thermal Mo ALD on Mo(321) using sequential pulses of CpMo(CO)2(allyl), O3 and H2, doses: 10 Pa for 2 s then 100 Pa for 10 s then 100 Pa for 10 s, with 5 s purges by a mean-field microkinetic model on r2SCAN+rVV10//rev-vdW-DF2 (worse than guessing on published processes) (remark: this model missed its lab check; every site acts as a step edge in the model; the precursor already loosens a ligand as it lands; the model has no sink for the precursor's carbon, so any that stays limits growth; saturation is unsure, as dense layers rebuild the surface; no growth of Mo, with solid MoO2 favoured; that may be false, as this functional puts deposition too far uphill) -> net Mo deposition per ALD cycle at 100 °C 0.00 atoms/nm²